First-principles data

Crystal & Space group & Method & Result \\
\hline
Ti3FePd2Al3 & P-62m & r2SCAN meta-GGA & interband ε2 (3 eV) 16; interband ε2 (5 eV) 11 \\
Ti2V2Al & I4/mmm & r2SCAN meta-GGA & interband ε2 (3 eV) 19; interband ε2 (5 eV) 6.4 \\
LaPd2Sn2 & C2/m & r2SCAN meta-GGA & interband ε2 (0.5 eV) 40; interband ε2 (0.75 eV) 29; interband ε2 (1 eV) 23; interband ε2 (1.25 eV) 19; interband ε2 (1.5 eV) 14; interband ε2 (2 eV) 11 \\
Mg2In8Bi & P4/mmm & r2SCAN meta-GGA & interband ε2 (0.5 eV) 167; interband ε2 (0.75 eV) 109; interband ε2 (1 eV) 86; interband ε2 (1.25 eV) 55; interband ε2 (1.5 eV) 38; interband ε2 (2 eV) 19 \\
Mg5Ag4Ga & P4/mmm & r2SCAN meta-GGA & interband ε2 (0.5 eV) 75; interband ε2 (0.75 eV) 29; interband ε2 (1 eV) 19; interband ε2 (1.25 eV) 35; interband ε2 (1.5 eV) 25; interband ε2 (2 eV) 17 \\
ordered Hf0.5Ti0.5Si & P2_1/m & r2SCAN meta-GGA & interband ε2 (3 eV) 14; interband ε2 (5 eV) 13 \\
Sc3ZnO & Cmcm & r2SCAN meta-GGA & interband ε2 (3 eV) 8.2; interband ε2 (5 eV) 5.2 \\
Ba2Ni2Al & C2/c & r2SCAN meta-GGA & interband ε2 (0.5 eV) 67; interband ε2 (0.75 eV) 39; interband ε2 (1 eV) 24; interband ε2 (1.25 eV) 21; interband ε2 (1.5 eV) 20; interband ε2 (2 eV) 15 \\